compound  space group  system  method  work function Φ [eV]
PrIrSn2 (105) surface  No. 71  -  DFT-r2SCAN  4.07
AlTi2O5 (023) surface  No. 63  -  r²SCAN+rVV10  3.59
Zn3Bi4Sb2 (21-1) surface  No. 2  -  r²SCAN+rVV10  3.74
SrPd2In5 (103) surface  No. 71  -  DFT-r2SCAN  3.97
tetragonal Mo5Si3 (100) surface  -  -  DFT-PBEsol  4.16
Ta6NbW3 (105) surface  No. 123  -  DFT-r2SCAN  4.83
Ti2Nb2GaC3 (10-10) surface  No. 194  -  DFT-r2SCAN  3.73
hexagonal MnSb (10-12) surface  -  -  DFT-r2SCAN  4.38
Ti6ZnSb (221) surface  No. 200  -  DFT-r2SCAN  3.70
Ho5Tl4 (21-30) surface  No. 193  -  DFT-PBEsol  3.60
Hf2MoSi2 (210) surface  No. 127  -  DFT-r2SCAN  4.28
Hf3SnC (011) surface  No. 63  -  DFT-r2SCAN  3.74
Ni2FeO4 (100) surface  No. 227  -  DFT-r2SCAN  5.63
TiMoB (111) surface  No. 63  -  r²SCAN+rVV10  4.59
B2 ScCu  Pm-3m  (110) surface  r²SCAN+rVV10  3.70
alpha-MnAs  P63/mmc  (20-23) surface  DFT-r2SCAN  4.36
Li2Mg6Al (13-1) surface  No. 12  -  DFT-r2SCAN  3.71
Y2In (130) surface  No. 194  -  DFT-r2SCAN  3.38
Sc3N2 (01-15) surface  No. 166  -  DFT-r2SCAN  2.78
K2Au3 (112) surface  No. 71  -  DFT-r2SCAN  2.72
Sc10Ge3Sb3  P-62m  (10-12) surface  r²SCAN+rVV10  3.69
Heusler Co2NbAl  Fm-3m  (111) surface  DFT-r2SCAN  4.55
W2AlC  P63/mmc  (10-12) surface  DFT-r2SCAN  4.25
tau-MnAl (110) surface  -  -  DFT-r2SCAN  4.56